Q: What does optPBE-vdW give for a Ni-on-Si substitution in gamma-Nb₅Si₃ (substituted fraction x = 1/12)?
A: The density of electronic states g(E) within roughly 0.4 eV on either side of the Fermi level is 0.711 states/eV per atom.

Task: estimate the HSE06 result for Mg3RuRh2Sn3 (P-62m).
Answer: density of electronic states g(E) within roughly 0.4 eV on either side of the Fermi level 0.367 states/eV per atom

Q: What does r²SCAN give for a neutral Zn vacancy (8-fold site) in Sr-Zn-Ga compound Sr₃Zn₈Ga₃ (P1̄) (calculated in a cell of 28 atoms)?
A: The density of electronic states g(E) within roughly 0.4 eV on either side of the Fermi level is 0.406 states/eV per atom.

Q: What does WC give for the Hf-Pd-Cu compound HfPdCu (P4/mmm)?
A: The density of electronic states g(E) within roughly 0.4 eV on either side of the Fermi level is 0.457 states/eV per atom.

Task: estimate the r²SCAN result for In₂Ir₂O₇ (indium iridium oxide) (Fd3̄m).
Answer: density of electronic states g(E) within roughly 0.4 eV on either side of the Fermi level 0.607 states/eV per atom, polycrystalline shear modulus in the Voigt-Reuss-Hill approximation 93.95 GPa, VRH Young's modulus 246.1 GPa, elastic stiffness constant C11 356.0 GPa, elastic stiffness constant C12 145.1 GPa and elastic stiffness constant C44 86.98 GPa

Q: What does HSE06 give for In2BSb3 (I-4m2)?
A: The density of electronic states g(E) within roughly 0.4 eV on either side of the Fermi level is 0.057 states/eV per atom.

Task: estimate the r2SCAN+SOC result for the Ca-La-Pd compound CaLa₂Pd₂ (P4/mbm).
Answer: density of electronic states g(E) within roughly 0.4 eV on either side of the Fermi level 0.846 states/eV per atom

Q: What does PBEsol give for the Nb-W compound Nb₃W₄ (R3̄m)?
A: The density of electronic states g(E) within roughly 0.4 eV on either side of the Fermi level is 0.556 states/eV per atom.